Calculated properties

At the r²SCAN+rVV10 level, a C atom (in C12H33N4Zr; bonded to 3 H and C; C-C 1.51 Å) of reacted Zr(NEtMe)4 (turned into C12H33N4Zr (with H from the slab, on O)) on α-quartz SiO2(0001) with 9.7 geminal silanols per nm² (coverage 0.70 per nm²) (remark: other products may be lower) shows a bond length C-H of 1.09 Å and a height above the adsorbate-free surface's top heavy atom of 3.5 Å.

At the r2SCAN level, a Ga atom (bonded to 4 O; 3.78 Å from the defect) at interstitial H (charge -1; as a hydroxyl; nearest metals In at 2.4 Å, Zn at 2.5 Å, Ga at 2.6 Å, Zn at 2.9 Å and In at 3.0 Å) in amorphous InGaZnO4 (remark: such values missed their lab check; a learned potential made the glass; the structure isn't a minimum in HSE06; it may ionize in a larger cell; metals trap two of the electrons, and in HSE06 such forms are almost never as stable as charge +1) shows a quadrupole coupling C_Q of ⁷¹Ga of 7.4 MHz and a field-gradient asymmetry η of 0.63.